Simulation summary

Task: estimate the DFT-PBEsol result for tetragonal ZrMoTe8 (100) (No. 89) (19.4 Å thick layer).
Answer: surface energy γ 0.25 J m⁻²